Simulation summary

When a pair made of a Sr-for-Zr substitution and a Nb-for-Zr substitution (Sr_Zr–Nb_Zr) in baddeleyite (zirconia) (lowest-energy configuration for each charge state) is calculated with hybrid DFT (HSE06) (remark: the pair may not be bound; the supercell may bias an open shell's anisotropy; not checked against measurements), the change in formation energy at a hydrostatic volume change of -1.5% (charge -3, Fermi level at the valence band top) is 297 meV, the change in formation energy at a hydrostatic volume change of +1.5% (charge -3, Fermi level at the valence band top) is -264 meV, the change in formation energy at +2% biaxial strain in the (001) plane (charge -3, Fermi level at the valence band top) is -687 meV, the change in formation energy at -1% strain under uniaxial stress along [100] (charge -3, Fermi level at the valence band top) is 189 meV and the change in formation energy at +1% strain under uniaxial stress along [100] (charge -3, Fermi level at the valence band top) is -191 meV.